First-principles data

Calculations on MgAl2SnN4 (magnesium aluminum tin nitride) (Pc) with DFT (r2SCAN) yield an enthalpy of formation of -1.1 eV per atom.

With r2SCAN+rVV10, we obtain for Sr3In2O5Cl2 (P42/mnm) a magnetic moment per atom of 0.0 Bohr magnetons per atom.

Calculations on Be8Ge8BiP15 (P1) with r2SCANh yield a magnetic moment per atom of 0.0 Bohr magnetons per atom.

Calculations on PbBiAlTiO6 (R3m) with hybrid DFT (HSE06) yield a calculated minimum direct band gap of 3.98 eV and a calculated E_gap with SO coupling of 3.64 eV.